Computed values

GFN1-xTB (tight binding) predicts that GeSi₅C₅Sn [P3m1] (P = 5 GPa) has a DOS within ~0.4 eV of E_F of 0.083 states/eV per atom.
HSEsol gives HfZr₅Ga₃N₃ [Cm] a DOS within ~0.4 eV of E_F of 0.303 states/eV per atom.
r2SCAN meta-GGA gives La₄Pt₃O₈ [I4/mmm] (in the La₄Ni₃O₈ lattice) a DOS within ~0.4 eV of E_F of 0.204 states/eV per atom.
AM05 gives ordered Ba₂Zn₀.₅Cd₀.₅ [Cmmm] a DOS within ~0.4 eV of E_F of 1.040 states/eV per atom.
DFT-LDA gives TaNbCSe₂ [C2/m] a DOS within ~0.4 eV of E_F of 0.232 states/eV per atom.
DFT (PBEsol) predicts that CrMo2Co6Zn3 [Cmmm] (on the lattice of CrMo2Ir6Zn3) has a DOS within ~0.4 eV of E_F of 1.159 states/eV per atom.
HSE06 hybrid DFT gives ZrNi₂Si₂ [Fmmm] a DOS within ~0.4 eV of E_F of 0.385 states/eV per atom.
HISS predicts that Pd10MgZn [C2/m] has a DOS within ~0.4 eV of E_F of 0.695 states/eV per atom.
DFT (PBEsol) predicts that RhNiZn₂ [I4/mmm] has a DOS within ~0.4 eV of E_F of 0.435 states/eV per atom.
HSE06 hybrid DFT predicts that InGa₆N₅As₂ [R3m] has a DOS within ~0.4 eV of E_F of 0.088 states/eV per atom.
DFT (PBEsol) predicts that Ge₁₃C [I-4m2] has a DOS within ~0.4 eV of E_F of 0.107 states/eV per atom, a G_VRH of 47.22 GPa, a VRH-averaged elastic modulus E of 116.9 GPa, an elastic stiffness constant C11 of 137.4 GPa, an elastic stiffness constant C12 of 36.75 GPa and an elastic stiffness constant C13 of 50.14 GPa.
TM predicts that Al₂InP₃ [P6₃22] (-2.4% (10-10) biaxial strain) has a DOS within ~0.4 eV of E_F of 0.256 states/eV per atom, an elastic strain energy of 10.12 meV atom⁻¹ and an average in-plane normal stress (+ tensile, − compressive) of -4.200 GPa.
rVV10 gives ordered HfS₀.₇₅Se₀.₅Te₀.₇₅ [P3m1] a DOS within ~0.4 eV of E_F of 0.437 states/eV per atom.
vdW-DF3-opt2 gives NbV₂ [Fd-3m] a DOS within ~0.4 eV of E_F of 1.269 states/eV per atom.
DFT (PBEsol) predicts that W₃TiSi₈ [P4/mmm] has a DOS within ~0.4 eV of E_F of 0.223 states/eV per atom, a G_VRH of 172.4 GPa, a VRH-averaged elastic modulus E of 405.5 GPa, an elastic stiffness constant C11 of 359.2 GPa, an elastic stiffness constant C12 of 146.7 GPa and an elastic stiffness constant C13 of 101.4 GPa.
r2SCAN meta-GGA predicts that CrWCl₂F₄ [C2/m] has a DOS within ~0.4 eV of E_F of 0.399 states/eV per atom, a near-E_F spin polarization of -42.35 % and a maximum local spin moment of 3.504 Bohr magnetons.
DFT (PBEsol) predicts that TaTi₂Mo₉ [Immm] has a DOS within ~0.4 eV of E_F of 0.617 states/eV per atom, a G_VRH of 99.62 GPa, a VRH-averaged elastic modulus E of 263.1 GPa, a max. Γ phonon freq. (computed cell) of 294.5 cm-1, an enthalpy of mixing ΔH_mix from the Immm end members TiMo₃ and TaMo₃ of -2.288 meV atom⁻¹ and a Hill-averaged Poisson ratio of 0.321.
BEEF-vdW predicts that Ti₃CoRh₂ [P4/mmm] has a DOS within ~0.4 eV of E_F of 1.174 states/eV per atom and a maximum local spin moment of 1.010 Bohr magnetons.
vdW-DF predicts that Pb3FeNb2O9 [P-3m1] has a DOS within ~0.4 eV of E_F of 0.194 states/eV per atom, a near-E_F spin polarization of -91.62 % and a maximum local spin moment of 3.715 Bohr magnetons.
GAM predicts that HfTiSe4 [Pmn21] (on the lattice of HfTiS4) has a DOS within ~0.4 eV of E_F of 0.354 states/eV per atom.
DFT (PBEsol) gives ordered Cd₀.₂₅Hg₀.₇₅Se [Pm-3m] a DOS within ~0.4 eV of E_F of 0.381 states/eV per atom and a max. Γ phonon freq. (computed cell) of 161.6 cm-1.
HISS predicts that Sc₃CoNi₂ [P4/mmm] has a DOS within ~0.4 eV of E_F of 0.367 states/eV per atom, a near-E_F spin polarization of 40.32 % and a maximum local spin moment of 1.594 Bohr magnetons.
AM05 gives Ti₅VC₃N₃ [P3m1] a DOS within ~0.4 eV of E_F of 0.361 states/eV per atom.
DFT (PBEsol) predicts that MoIr [P4/mmm] has a DOS within ~0.4 eV of E_F of 0.611 states/eV per atom.